Simulation summary

Task: estimate the DFT-r2SCAN result for C11b-MoSi2 (103)[010] STGB with interstitial N (Γ = 1/0.99 atoms/nm²) (remark: not checked against measurements).
Answer: ΔW_sep per solute atom (Rice-Wang), as-cleaved solute site, negative for embrittlement -2.65 eV, change in the Griffith work of interfacial separation due to the solute (solute left at the site where cleavage finds it) -0.43 J/m² and free-surface segregation energy of an interstitial solute in bulk MoSi2, solute at its post-cleavage position without relocation (negative if favourable) -4.04 eV

Q: What does DFT-HSE06 give for a tantalum interstitial defect in B20 RuSi (remark: an unsure finite-size correction; not converged with the cell's size; a lower state may be missing; spin-orbit coupling matters here, and is left out; less sure for a partly filled d or f shell; the guest may have taken a host atom's site; this method missed its lab check)?
A: The (3+/+) thermodynamic transition level above the valence band edge is 0.32 eV and the (3+/+) thermodynamic transition level below the conduction band edge is 0.43 eV.

Q: What does r²SCAN ΔSCF give for a vacancy of N in h-BN (P63/mmc) (at the measured lattice, charge +1, atom: B with 2 N at 1.41 to 1.42 Å, 1.5 Å from the defect) (remark: such values missed their lab check, which had only other elements)?
A: The ΔE_B(B 1s) relative to the perfect crystal is 1.52 eV, the initial-state B 1s binding-energy shift with respect to the pristine crystal is 2.45 eV and the ΔE_B(B 1s) due to final-state effects (vs. the pristine host) is -0.93 eV.

Q: What does RPBE//r²SCAN+rVV10 give for the reaction In* + 3 Hdmae(g) → In vacancy holding 3 H + In(dmae)3(g) (dmae = 2-dimethylaminoethoxide) at a top In atom (originally bonded to 5 O) on pristine bixbyite In2O3(111) surface (cell area 1.78 nm²) (remark: r2SCAN+rVV10 missed its lab check on which materials etch; the last uptake includes an O atom's return to its site)?
A: The ΔE_rxn per atom removed (overall reaction) is 0.75 eV.

Q: What does ωB97M-V//ωB97X-D3(BJ) give for the reactant complex of the gas-phase ligand exchange SnCl2 + Zn(C2H5)2 → Sn(C2H5)Cl + Zn(C2H5)Cl (singlet) (remark: not checked against measurements)?
A: The H_rel (298 K, separated reactants as zero) is -38.3 kJ/mol.

Task: estimate the DFT-r2SCAN result for chlorine interstitial defect in a-In-Zn-O, In/Zn = 2/1 (charge -1, as a chloride ion, with Cl bonded to Zn at 2.43 Å, In at 2.55 Å) (remark: a learned potential made the glass).
Answer: largest harmonic vibrational wavenumber with only the defect atoms free to move 244 cm⁻¹ and net atomic charge of that Cl from Bader analysis -0.66 e

Task: estimate the ωB97M-V//ωB97X-D3(BJ) result for the gas-phase dissociative ionization e⁻ + IrHCl3 → IrHCl2⁺ + Cl + 2 e⁻ (remark: not checked against measurements).
Answer: E_th (thermochemical, 0 K) 12.10 eV

Task: estimate the B2GP-PLYP-D3(BJ)//ωB97X-D3(BJ) result for the gas-phase dissociation B(OEt)3 → B(OEt)2 + OEt (remark: not checked against measurements; a structure keeps a stray imaginary mode).
Answer: BDE(0 K) 5.74 eV